Relaxed structures from a DFT study of interstitial Be at the threading edge (a-type) dislocation in GaN (P63mc)

They can include metastable forms and reference structures, such as a clean host or a free molecule. Learned potentials proposed many of the starting structures, and made any amorphous part.

The defect in the dipole's cell (BeGa340N340), relaxed in r2SCAN:
681
Lattice="27.1075 0 -0.0001 1.6682 27.6389 -0.0003 0 0 10.3674" pbc="T T T"
Ga 19.528 0.167 0.006
Ga 22.928 0.294 0.008
Ga 26.319 0.451 0.005
Ga 2.599 0.61 0.001
Ga 21.187 2.914 0
Ga 24.535 3.026 0.001
Ga 24.278 8.468 0
Ga 22.663 11.206 0.003
Ga 25.701 11.353 0.003
Ga 21.113 13.944 0.004
Ga 24.127 14.089 0.009
Ga 27.116 14.306 0.005
Ga 2.995 14.524 0.001
Ga 22.567 16.793 0.012
Ga 25.534 17.052 0.017
Ga 1.434 17.247 0.01
Ga 4.49 17.373 0.002
Ga 23.859 19.782 0.037
Ga 26.893 19.963 0.021
Ga 2.885 20.098 0.008
Ga 6.016 20.165 -0.001
Ga 24.983 22.621 0.012
Ga 28.237 22.769 0.01
Ga 4.38 22.877 0.002
Ga 19.495 25.026 0.007
Ga 23.017 25.205 0.014
Ga 26.409 25.367 0.013
Ga 2.657 25.515 0.005
Ga 20.963 19.359 0.147
Ga 21.797 22.502 0.149
N 18.017 8.407 1.945
N 21.147 8.398 1.948
N 14.916 8.508 1.942
N 24.279 8.476 1.95
N 27.379 8.632 1.946
N 11.884 8.702 1.937
N 3.283 8.851 1.929
N 9.044 9.096 1.898
N 6.101 9.219 1.882
N 19.598 11.182 1.938
N 22.657 11.225 1.944
N 16.55 11.258 1.933
N 13.55 11.446 1.931
N 25.693 11.373 1.946
N 1.583 11.583 1.939
N 10.619 11.741 1.921
N 4.526 11.851 1.919
N 7.592 11.916 1.916
N 18.089 13.997 1.923
N 21.109 13.976 1.937
N 24.112 14.118 1.947
N 15.102 14.187 1.921
N 27.101 14.328 1.946
N 12.141 14.445 1.924
N 2.98 14.544 1.937
N 6.038 14.649 1.93
N 9.117 14.618 1.926
N 19.587 16.725 1.908
N 22.55 16.846 1.941
N 16.63 16.905 1.899
N 13.67 17.173 1.917
N 1.423 17.265 1.949
N 10.647 17.344 1.927
N 4.483 17.385 1.942
N 7.572 17.413 1.935
N 18.145 19.646 1.88
N 15.251 19.898 1.894
N 12.229 20.071 1.921
N 6.013 20.168 1.944
N 9.138 20.159 1.935
N 17.278 22.431 1.906
N 14.036 22.732 1.916
N 7.61 22.906 1.948
N 10.829 22.86 1.938
N 12.622 25.492 1.949
N 19.529 0.13 1.974
N 16.179 0.18 1.965
N 22.923 0.256 1.971
N 12.764 0.397 1.96
N 26.318 0.418 1.965
N 2.598 0.579 1.964
N 9.348 0.628 1.963
N 5.982 0.698 1.966
N 17.875 2.881 1.962
N 21.184 2.889 1.964
N 14.548 2.975 1.961
N 24.534 2.997 1.963
N 0.804 3.146 1.962
N 11.145 3.185 1.964
N 4.219 3.323 1.965
N 7.682 3.437 1.976
N 19.542 5.616 1.957
N 16.289 5.659 1.956
N 22.8 5.655 1.958
N 12.997 5.788 1.96
N 26.09 5.769 1.958
N 2.315 5.935 1.96
N 9.6 6.054 1.971
N 5.74 6.209 1.967
N 25.522 17.073 1.956
N 20.958 19.619 2.022
N 23.871 19.8 1.965
N 26.9 19.978 1.96
N 2.886 20.104 1.951
N 25.005 22.611 1.962
N 28.249 22.759 1.961
N 4.382 22.867 1.955
N 19.513 24.976 1.981
N 23.004 25.147 1.98
N 16.027 25.246 1.952
N 26.411 25.336 1.972
N 2.658 25.49 1.963
N 5.986 25.601 1.959
N 9.294 25.606 1.955
N 21.675 22.382 2.07
Ga 16.624 18.726 2.54
Ga 15.547 21.719 2.544
Ga 16.196 2.04 2.589
Ga 19.526 1.993 2.593
Ga 22.883 2.097 2.596
Ga 12.808 2.241 2.589
Ga 26.258 2.249 2.596
Ga 2.547 2.417 2.595
Ga 9.377 2.482 2.594
Ga 5.966 2.556 2.595
Ga 17.905 4.728 2.59
Ga 21.177 4.735 2.592
Ga 14.615 4.821 2.588
Ga 24.473 4.834 2.592
Ga 0.693 4.977 2.591
Ga 11.249 5.022 2.595
Ga 4.098 5.161 2.592
Ga 7.73 5.292 2.635
Ga 16.431 7.5 2.59
Ga 19.577 7.459 2.592
Ga 22.736 7.496 2.593
Ga 13.322 7.619 2.59
Ga 25.886 7.603 2.594
Ga 1.876 7.75 2.592
Ga 10.289 7.828 2.594
Ga 4.864 7.953 2.588
Ga 18.051 10.243 2.589
Ga 21.138 10.233 2.593
Ga 14.991 10.347 2.586
Ga 24.219 10.314 2.596
Ga 11.985 10.546 2.584
Ga 27.263 10.47 2.594
Ga 3.151 10.681 2.587
Ga 9.062 10.901 2.587
Ga 6.071 10.993 2.584
Ga 19.592 13.005 2.589
Ga 16.543 13.087 2.58
Ga 22.648 13.051 2.598
Ga 25.67 13.209 2.598
Ga 13.546 13.287 2.577
Ga 1.556 13.42 2.593
Ga 10.585 13.56 2.582
Ga 4.535 13.654 2.59
Ga 7.572 13.714 2.586
Ga 18.058 15.809 2.574
Ga 21.098 15.786 2.6
Ga 24.103 15.943 2.607
Ga 15.077 16.02 2.567
Ga 27.087 16.165 2.601
Ga 12.113 16.275 2.575
Ga 2.985 16.366 2.596
Ga 9.095 16.435 2.584
Ga 6.035 16.464 2.59
Ga 19.508 18.508 2.581
Ga 22.505 18.645 2.638
Ga 25.451 18.906 2.615
Ga 13.695 19.009 2.564
Ga 1.378 19.095 2.602
Ga 4.467 19.211 2.593
Ga 7.575 19.239 2.586
Ga 10.663 19.173 2.577
Be 18.06 21.143 2.564
Ga 23.506 21.593 2.636
Ga 26.685 21.797 2.606
Ga 2.794 21.932 2.595
Ga 12.396 21.896 2.566
Ga 6.006 21.999 2.587
Ga 9.207 21.989 2.579
Ga 17.676 24.227 2.567
Ga 21.326 24.232 2.636
Ga 24.774 24.425 2.614
Ga 14.258 24.55 2.566
Ga 28.132 24.584 2.599
Ga 4.347 24.7 2.591
Ga 7.639 24.741 2.585
Ga 10.928 24.692 2.577
Ga 19.508 26.876 2.592
Ga 22.927 26.994 2.602
Ga 16.094 27.088 2.582
Ga 26.331 27.165 2.6
Ga 2.609 27.322 2.595
Ga 12.678 27.33 2.583
Ga 5.979 27.444 2.59
Ga 9.317 27.451 2.586
Ga 7.536 8.402 2.715
Ga 20.585 21.179 3.274
N 18.614 21.271 4.089
N 17.908 4.742 4.549
N 14.619 4.838 4.549
N 21.179 4.75 4.55
N 24.469 4.852 4.549
N 0.683 4.999 4.549
N 16.437 7.496 4.536
N 19.579 7.458 4.539
N 22.734 7.496 4.54
N 13.335 7.609 4.531
N 25.874 7.599 4.537
N 1.85 7.737 4.529
N 10.311 7.805 4.525
N 4.821 7.926 4.513
N 7.521 8.116 4.517
N 18.048 10.231 4.53
N 21.14 10.223 4.535
N 14.984 10.33 4.527
N 24.224 10.299 4.537
N 11.973 10.524 4.524
N 27.268 10.451 4.534
N 3.154 10.663 4.525
N 9.042 10.852 4.508
N 6.08 10.956 4.498
N 19.591 12.989 4.526
N 22.661 13.029 4.535
N 16.533 13.069 4.518
N 25.687 13.184 4.537
N 13.529 13.264 4.519
N 1.571 13.397 4.534
N 10.566 13.532 4.516
N 4.547 13.632 4.52
N 7.567 13.691 4.514
N 18.065 15.794 4.504
N 21.122 15.754 4.527
N 24.128 15.911 4.542
N 15.071 16.001 4.506
N 27.105 16.141 4.543
N 2.998 16.348 4.534
N 12.102 16.254 4.515
N 6.039 16.45 4.527
N 9.089 16.419 4.521
N 19.635 18.471 4.487
N 22.563 18.6 4.544
N 16.665 18.709 4.475
N 13.713 18.993 4.507
N 1.391 19.081 4.547
N 4.474 19.203 4.539
N 7.579 19.231 4.531
N 10.67 19.161 4.522
N 15.622 21.713 4.512
N 12.42 21.897 4.525
N 6.011 22.003 4.543
N 9.216 21.991 4.536
N 17.698 24.328 4.537
N 14.267 24.569 4.535
N 10.933 24.707 4.541
N 7.642 24.756 4.547
N 12.676 27.357 4.55
N 19.531 2.015 4.558
N 16.195 2.064 4.556
N 22.883 2.121 4.556
N 12.804 2.275 4.554
N 26.256 2.28 4.555
N 2.546 2.448 4.558
N 9.373 2.506 4.563
N 5.968 2.578 4.564
N 11.249 5.049 4.557
N 4.09 5.186 4.556
N 7.711 5.307 4.588
N 25.475 18.882 4.554
N 23.551 21.59 4.574
N 26.698 21.8 4.564
N 2.8 21.936 4.552
N 21.321 24.191 4.589
N 24.77 24.445 4.576
N 28.131 24.606 4.561
N 4.348 24.719 4.553
N 19.52 26.903 4.567
N 22.925 27.01 4.567
N 16.09 27.131 4.55
N 26.33 27.198 4.561
N 2.609 27.353 4.557
N 5.981 27.468 4.556
N 9.317 27.472 4.553
Ga 17.416 22.47 5.05
Ga 18.247 19.618 5.063
Ga 15.305 19.881 5.143
Ga 16.175 0.208 5.179
Ga 19.534 0.161 5.186
Ga 22.924 0.285 5.191
Ga 12.76 0.43 5.176
Ga 26.32 0.453 5.189
Ga 2.601 0.611 5.185
Ga 9.349 0.649 5.178
Ga 5.982 0.718 5.181
Ga 17.876 2.901 5.181
Ga 21.188 2.912 5.184
Ga 14.545 3 5.178
Ga 24.534 3.024 5.184
Ga 0.802 3.178 5.182
Ga 11.142 3.216 5.178
Ga 4.22 3.359 5.179
Ga 7.68 3.448 5.179
Ga 19.545 5.625 5.18
Ga 16.294 5.667 5.177
Ga 22.8 5.666 5.18
Ga 13.002 5.798 5.172
Ga 26.085 5.78 5.177
Ga 2.309 5.946 5.169
Ga 9.596 6.071 5.168
Ga 5.752 6.252 5.162
Ga 18.018 8.401 5.18
Ga 21.148 8.393 5.182
Ga 14.919 8.495 5.178
Ga 24.278 8.468 5.183
Ga 27.373 8.616 5.182
Ga 11.888 8.682 5.179
Ga 3.27 8.829 5.176
Ga 9.004 9.039 5.165
Ga 6.116 9.167 5.154
Ga 16.542 11.243 5.176
Ga 19.595 11.168 5.182
Ga 22.663 11.206 5.187
Ga 13.538 11.426 5.173
Ga 25.702 11.351 5.186
Ga 1.591 11.56 5.182
Ga 10.596 11.712 5.171
Ga 4.54 11.824 5.175
Ga 7.587 11.892 5.172
Ga 21.116 13.949 5.187
Ga 18.081 13.983 5.173
Ga 24.13 14.087 5.193
Ga 15.088 14.171 5.167
Ga 27.118 14.302 5.189
Ga 12.123 14.423 5.169
Ga 2.997 14.523 5.184
Ga 6.043 14.633 5.178
Ga 9.107 14.6 5.174
Ga 19.603 16.7 5.183
Ga 22.576 16.802 5.214
Ga 16.634 16.899 5.154
Ga 25.541 17.045 5.2
Ga 1.438 17.246 5.193
Ga 13.666 17.155 5.16
Ga 10.644 17.33 5.171
Ga 4.492 17.373 5.185
Ga 7.574 17.403 5.178
Ga 23.905 19.775 5.227
Ga 26.915 19.966 5.204
Ga 2.895 20.099 5.192
Ga 12.253 20.059 5.164
Ga 6.02 20.166 5.183
Ga 9.149 20.153 5.175
Ga 25.033 22.621 5.23
Ga 14.089 22.728 5.155
Ga 28.26 22.772 5.197
Ga 4.389 22.879 5.186
Ga 7.62 22.913 5.178
Ga 10.848 22.864 5.169
Ga 19.522 25.019 5.194
Ga 23 25.166 5.219
Ga 16.031 25.281 5.167
Ga 26.412 25.37 5.198
Ga 2.661 25.518 5.189
Ga 12.63 25.509 5.169
Ga 5.99 25.621 5.182
Ga 9.299 25.623 5.176
Ga 21.052 19.519 5.269
Ga 21.796 22.319 5.265
N 18.215 19.599 7.005
N 17.396 22.477 7.042
N 12.765 0.398 7.143
N 26.319 0.419 7.15
N 2.599 0.579 7.148
N 9.35 0.626 7.147
N 17.875 2.885 7.145
N 21.185 2.893 7.148
N 14.548 2.975 7.145
N 24.537 3.001 7.146
N 0.805 3.147 7.146
N 11.145 3.185 7.148
N 4.22 3.323 7.149
N 19.542 5.617 7.14
N 16.288 5.659 7.14
N 22.801 5.656 7.142
N 12.997 5.789 7.144
N 26.092 5.769 7.142
N 2.316 5.935 7.143
N 18.017 8.407 7.129
N 21.147 8.397 7.132
N 14.916 8.507 7.126
N 24.28 8.475 7.133
N 27.381 8.631 7.129
N 11.885 8.703 7.121
N 3.284 8.851 7.113
N 9.045 9.097 7.081
N 6.102 9.219 7.065
N 19.598 11.179 7.122
N 22.659 11.22 7.128
N 16.549 11.256 7.117
N 13.55 11.448 7.115
N 25.695 11.37 7.129
N 1.585 11.582 7.123
N 10.62 11.743 7.104
N 4.527 11.851 7.103
N 7.593 11.917 7.099
N 18.088 13.99 7.106
N 21.114 13.963 7.119
N 24.119 14.109 7.131
N 15.105 14.191 7.106
N 27.104 14.327 7.131
N 12.143 14.448 7.108
N 2.983 14.544 7.121
N 6.04 14.649 7.114
N 9.119 14.619 7.11
N 19.592 16.696 7.102
N 22.571 16.829 7.143
N 16.64 16.912 7.087
N 25.531 17.073 7.141
N 13.677 17.178 7.1
N 1.428 17.265 7.133
N 10.651 17.346 7.111
N 4.487 17.385 7.125
N 7.575 17.414 7.118
N 21 19.565 7.12
N 15.291 19.899 7.081
N 26.909 19.976 7.144
N 2.891 20.104 7.136
N 12.247 20.07 7.105
N 6.017 20.168 7.128
N 9.147 20.158 7.119
N 21.772 22.437 7.128
N 14.083 22.724 7.109
N 4.384 22.867 7.14
N 7.616 22.904 7.132
N 10.845 22.857 7.123
N 16.033 25.251 7.135
N 2.658 25.49 7.148
N 12.629 25.487 7.133
N 5.988 25.6 7.143
N 9.298 25.604 7.139
N 19.533 0.143 7.156
N 16.183 0.181 7.15
N 22.929 0.267 7.154
N 5.983 0.697 7.15
N 7.682 3.437 7.16
N 9.6 6.054 7.155
N 5.74 6.209 7.151
N 23.888 19.809 7.162
N 24.998 22.597 7.182
N 28.249 22.756 7.151
N 19.527 24.99 7.17
N 23.017 25.179 7.179
N 26.413 25.337 7.156
Ga 15.084 16.027 7.75
Ga 19.622 18.503 7.727
Ga 16.671 18.736 7.72
Ga 13.719 19.015 7.746
Ga 15.625 21.711 7.716
Ga 12.421 21.895 7.749
Ga 17.699 24.286 7.75
Ga 16.197 2.042 7.772
Ga 19.527 1.999 7.776
Ga 22.886 2.103 7.778
Ga 12.808 2.242 7.773
Ga 26.258 2.25 7.779
Ga 2.548 2.417 7.778
Ga 9.377 2.481 7.778
Ga 5.967 2.555 7.779
Ga 17.904 4.73 7.773
Ga 21.178 4.738 7.775
Ga 14.615 4.821 7.772
Ga 24.474 4.836 7.776
Ga 0.694 4.977 7.775
Ga 11.249 5.022 7.778
Ga 4.098 5.161 7.776
Ga 7.73 5.292 7.819
Ga 16.43 7.5 7.774
Ga 19.576 7.459 7.775
Ga 22.737 7.497 7.777
Ga 13.322 7.619 7.774
Ga 25.887 7.603 7.777
Ga 1.877 7.75 7.776
Ga 10.289 7.828 7.778
Ga 4.865 7.953 7.771
Ga 18.05 10.243 7.772
Ga 21.138 10.232 7.777
Ga 14.991 10.347 7.769
Ga 24.221 10.311 7.78
Ga 11.986 10.547 7.768
Ga 27.265 10.469 7.778
Ga 3.152 10.681 7.771
Ga 9.063 10.902 7.77
Ga 6.072 10.993 7.767
Ga 19.592 13.003 7.77
Ga 22.653 13.046 7.78
Ga 16.543 13.085 7.762
Ga 25.675 13.205 7.781
Ga 13.548 13.289 7.761
Ga 1.558 13.419 7.776
Ga 10.587 13.562 7.766
Ga 4.537 13.654 7.774
Ga 7.573 13.714 7.77
Ga 18.061 15.803 7.755
Ga 21.111 15.774 7.775
Ga 24.116 15.938 7.786
Ga 27.092 16.166 7.783
Ga 12.119 16.279 7.759
Ga 2.989 16.365 7.779
Ga 9.098 16.437 7.767
Ga 6.038 16.465 7.773
Ga 22.481 18.671 7.779
Ga 25.449 18.912 7.795
Ga 1.381 19.095 7.785
Ga 4.471 19.212 7.777
Ga 7.58 19.24 7.769
Ga 10.675 19.175 7.76
Ga 18.63 21.243 7.84
Ga 23.368 21.607 7.77
Ga 26.669 21.795 7.785
Ga 2.792 21.931 7.779
Ga 6.009 21.999 7.771
Ga 9.216 21.989 7.762
Ga 21.348 24.152 7.766
Ga 24.764 24.419 7.781
Ga 14.267 24.548 7.753
Ga 28.129 24.582 7.78
Ga 4.347 24.7 7.775
Ga 7.641 24.74 7.769
Ga 10.933 24.69 7.761
Ga 19.525 26.881 7.773
Ga 22.931 27.006 7.779
Ga 16.095 27.095 7.765
Ga 26.33 27.165 7.782
Ga 2.609 27.322 7.779
Ga 12.68 27.328 7.766
Ga 5.979 27.443 7.774
Ga 9.319 27.45 7.77
Ga 7.537 8.402 7.898
N 19.529 2.018 9.743
N 16.195 2.066 9.739
N 22.884 2.126 9.74
N 12.803 2.275 9.738
N 26.255 2.279 9.739
N 2.546 2.447 9.742
N 9.373 2.506 9.746
N 5.967 2.577 9.748
N 17.908 4.743 9.733
N 14.618 4.839 9.733
N 21.179 4.752 9.734
N 24.47 4.854 9.733
N 0.683 4.998 9.733
N 11.249 5.049 9.741
N 4.09 5.186 9.74
N 16.437 7.496 9.72
N 19.579 7.459 9.723
N 22.734 7.497 9.724
N 13.335 7.609 9.715
N 25.875 7.6 9.721
N 1.85 7.737 9.713
N 10.311 7.805 9.708
N 4.82 7.926 9.697
N 7.52 8.116 9.7
N 18.047 10.231 9.714
N 21.139 10.223 9.719
N 14.982 10.328 9.71
N 24.224 10.3 9.721
N 11.972 10.524 9.708
N 27.267 10.452 9.719
N 3.153 10.664 9.708
N 9.041 10.852 9.691
N 6.079 10.957 9.682
N 19.588 12.988 9.709
N 22.66 13.03 9.719
N 16.527 13.065 9.701
N 25.684 13.188 9.722
N 13.527 13.264 9.702
N 1.568 13.4 9.718
N 10.565 13.533 9.7
N 4.545 13.633 9.704
N 7.566 13.692 9.698
N 21.112 15.75 9.709
N 18.044 15.78 9.686
N 24.123 15.919 9.726
N 15.066 16.002 9.688
N 27.097 16.148 9.727
N 2.995 16.349 9.718
N 12.1 16.254 9.698
N 9.087 16.419 9.704
N 6.037 16.451 9.71
N 19.576 18.457 9.674
N 22.497 18.632 9.737
N 16.666 18.72 9.652
N 25.435 18.895 9.741
N 13.71 18.993 9.688
N 1.374 19.084 9.732
N 4.467 19.204 9.723
N 7.576 19.232 9.715
N 10.668 19.162 9.705
N 18.821 21.33 9.694
N 15.642 21.714 9.677
N 26.65 21.795 9.749
N 2.782 21.935 9.737
N 12.422 21.896 9.706
N 6.005 22.003 9.727
N 9.215 21.991 9.719
N 17.69 24.32 9.727
N 14.267 24.57 9.719
N 28.123 24.602 9.744
N 4.345 24.717 9.737
N 10.932 24.707 9.724
N 7.64 24.755 9.73
N 16.089 27.132 9.734
N 26.327 27.195 9.745
N 2.607 27.35 9.741
N 12.676 27.357 9.733
N 5.979 27.466 9.739
N 9.317 27.472 9.736
N 7.711 5.307 9.772
N 23.366 21.6 9.78
N 21.313 24.202 9.775
N 24.757 24.445 9.754
N 19.519 26.905 9.751
N 22.923 27.03 9.75
Ga 5.752 6.252 10.346
Ga 9.004 9.039 10.349
Ga 6.116 9.167 10.338
Ga 15.086 14.171 10.349
Ga 16.625 16.904 10.332
Ga 13.662 17.156 10.344
Ga 18.214 19.618 10.344
Ga 15.298 19.886 10.321
Ga 12.25 20.059 10.347
Ga 17.398 22.473 10.347
Ga 14.094 22.726 10.326
Ga 16.172 0.211 10.361
Ga 12.759 0.43 10.361
Ga 9.348 0.649 10.361
Ga 5.981 0.718 10.364
Ga 17.874 2.903 10.365
Ga 14.544 3.001 10.361
Ga 0.802 3.177 10.366
Ga 11.142 3.216 10.361
Ga 4.219 3.359 10.362
Ga 7.68 3.448 10.363
Ga 19.545 5.626 10.364
Ga 16.293 5.667 10.361
Ga 22.8 5.667 10.364
Ga 13.002 5.798 10.356
Ga 26.086 5.781 10.361
Ga 2.309 5.947 10.353
Ga 9.595 6.071 10.352
Ga 18.018 8.4 10.364
Ga 21.148 8.393 10.366
Ga 14.918 8.495 10.362
Ga 27.373 8.617 10.366
Ga 11.887 8.682 10.362
Ga 3.269 8.829 10.36
Ga 16.54 11.24 10.36
Ga 19.594 11.166 10.365
Ga 13.537 11.426 10.356
Ga 1.59 11.562 10.365
Ga 10.596 11.712 10.355
Ga 4.539 11.825 10.359
Ga 7.586 11.892 10.356
Ga 18.074 13.973 10.358
Ga 12.121 14.423 10.353
Ga 6.042 14.634 10.362
Ga 9.106 14.601 10.358
Ga 19.578 16.669 10.354
Ga 10.641 17.33 10.355
Ga 7.572 17.403 10.362
Ga 9.147 20.153 10.358
Ga 7.617 22.913 10.361
Ga 10.848 22.864 10.351
Ga 16.027 25.282 10.354
Ga 12.628 25.509 10.354
Ga 5.988 25.62 10.366
Ga 9.298 25.622 10.36
